Calculations on TlI₃ (space group C2/m) with an optimally tuned hybrid with spin-orbit coupling yield a calculated band gap of 1.64 eV.
With HSE06, we obtain for Al2WO6 (space group P312) a calculated band gap of 3.96 eV.
With DD-r2SCANH, we obtain for Li₂BeCl₄ (space group I4̄) a calculated band gap of 9.66 eV.
With HSE06, we obtain for AlSI (space group Pca2₁) a calculated band gap of 3.98 eV.